optB88-vdW//rev-vdW-DF2 gives Hf(NH₃)I(a) → Hf(NH₂)I(a) + H(a) on HfN(100)-Hf/N (remark: this method puts whole depositions too far uphill) a reaction energy with each species adsorbed separately of -1.88 eV.
optB88-vdW on rev-vdW-DF2 geometries gives an ordered monolayer of the phosphonic acid C6H7O3P (R-PO(OH)2 → RPO3H* + ½ H2, R = phenyl) on bare (111)-oriented nickel surface (packing density 3.21 molecules/nm², 1 per supercell) (remark: not checked against measurements) a ΔE_rxn per molecule (vs uncoated surface + gas, negative if favourable) of -1.95 eV.
PBEsol on HSE06 geometries gives the complex formed by F on the O site and interstitial H (F(O)–Hᵢ) in ferroelectric orthorhombic hafnium oxide (charge -1, spin 1/2, on the O site with 3 Hf at a mean 2.10 Å, about C1 symmetry, nucleus: F with 1 H at 2.09 Å and 4 Hf at 2.09 to 2.67 Å, part of the defect, 2.54 Å from the atom with the most spin) (remark: this charge is never the stable one; the electron may be partly the host's own; in a test radical the isotropic part was over 25% off the all-electron value) an isotropic ¹⁹F hyperfine coupling constant of 51.9 MHz and a ¹⁹F axial hyperfine parameter (A∥ − a_iso)/2 of 19.1 MHz.
PBEsol ΔSCF on r2SCAN+rVV10 geometries predicts that a Si atom (bonded to 3 Rh of the surface) of intact adsorbed SiH2 on bare Rh(111) (coverage 1.01 per nm²) (remark: its lab check passed, but had no case like this; partly dissociated, with a bond stretched by over 18%; at best metastable, as a reacted form is lower) has a Si 2p3/2 core-level binding energy relative to EF (calibrated against one experimental peak) of 99.20 eV.